Simulation summary

When an O atom (bonded to 1 Ga and 3 Zn; 3.60 Å from the defect) at an O vacancy holding two H (charge 0; as two H on metals; the missing O was bonded to 1 Ga and 3 Zn; nearest metals Zn at 1.7 Å, Zn at 1.9 Å, Zn at 2.5 Å, Ga at 3.1 Å and In at 3.4 Å) in InGaZnO4 in the amorphous phase is calculated with HSE06 on r2SCAN geometries (remark: such values missed their lab check; a learned potential made the glass), the oxygen-17 quadrupolar coupling C_Q is -2.68 MHz.